DFT results

Crystal, Symmetry, System, measured, Functional, Remark, Net magnetic moment [μB/atom]
Co₃RuMoW, R3m, -, -, GGA-PBEsol, -, 0.37
L12 Mn₃Ge, Pm-3m, -, "Mn3Ge (D0_22, I4/mmm): saturation moment per atom = 0.23 μB (298 K, composition Mn3.4Ge)", r²SCAN+rVV10, -, 2.34
Ni₂Co₆Ru, Immm, -, -, GGA-PBEsol, doubtful: two programs disagree under PBEsol, 1.20
Nb₃TiS₄Se₄, P3m1, at a pressure of 4.5 GPa, -, HISS, "doubtful: the cells may be in different spin or electronic states, so their differences needn't come from the stated change", 0.08
Mo₂VO₈, P-3m1, -, -, TASK, -, 0.09
SnNi₆Cr, P4/mmm, "[001] axis strained by +2%, remaining dimensions unchanged", -, r²SCAN, -, 0.26
SnAgU, P6₃/mmc, -, -, r²SCAN, -, 1.04
MnRb₂F₅, P4/mmm, lattice fixed to that of Cs₂MnF₅, -, LDA+U, -, 0.50
PbLi₂Dy, Fm-3m, lattice fixed to that of DyPd₂Pb, -, DFT-LDA, -, 1.25
Cr₂Sr₂O₅, Pmmm, -, -, GGA-PBEsol, -, 0.53
Fe₂Sr₃O₄Cl₂, I4/mmm, -, -, HSE, -, 0.73
CoCu3Ni4, P4/mmm, -, -, SCAN+rVV10, -, 0.49
CoFe₈, I4/mmm, -, -, GAM, -, 2.61
Ru2FeAl, Fm-3m, "+1.6% biaxial strain in the (110) plane, other dimensions held", -, GGA-PBEsol, not the ground state, 0.76
Mn₂PbCl₆, P-31m, "[0001] axis strained by +2%, remaining dimensions unchanged", -, HSE, -, 1.11
GdY3Ti4O12, Pm, -, -, HSE, not the ground state, 0.55
FeLiCs₂C₆N₆, Fm-3m, -, -, GGA-PBEsol, -, 0.06
1T-VTe2, P-3m1, spins ferromagnetic, -, HSE06+D3(BJ), -, 0.49
Fe₃TiY₂Ge₄, C222, -, -, GGA-PBEsol, -, 0.54
V₂ZrSiC₄, P3m1, lattice fixed to that of ZrMo₂SiC₄, -, optB88-vdW, -, 0.15
Ni₄PdCo₃, C2/m, at a pressure of 10 GPa, -, r²SCAN, -, 1.08
Ce₂SeH₄, R-3m, -, -, MGGAC, -, 0.29
Pt₅Co₂Fe, Amm2, -, -, GGA-PBEsol, -, 1.08
HfVS₂Se₂, C2/m, -, -, r²SCAN+rVV10, -, 0.17
Sr4CrFeO6, C2/m, "+1.6% uniaxial strain along [001], other dimensions held", -, GGA-PBEsol, -, 0.13
USn, R-3m, "+2.4% uniaxial strain along [0001], other dimensions held", -, GGA-PBEsol, -, 1.06
FeCuBr₂I₂, P1, (001) in-plane biaxial strain of -1%, -, r²SCAN, -, 0.00
MnB2, P6/mmm, +1.2% uniaxial strain along [0001], "unstrained MnB2 (AlB2 type, P6/mmm): saturation moment per atom = 0.0833 μB (bulk magnetic measurements)", r²SCAN, -, 0.00
Pt₂Ti₂VS₁₀, P-3m1, lattice fixed to that of VSn₂Pt₂S₁₀, -, DFT-LDA, -, 0.07
MnSrSeO₆, P312, -, -, GGA-PBEsol, -, 0.33
AgRuF₆, R-3, +2.4% uniaxial strain parallel to [0001], -, HLE17, -, 0.38
Mn2Ga2Si, P-3m1, -, -, MGGAC, -, 0.94